Computed values

Calculations on orthorhombic W6TaTi in No. 38 with SevenNet-0 (machine-learned potential) yield a ΔH_f of -0.20 eV/atom.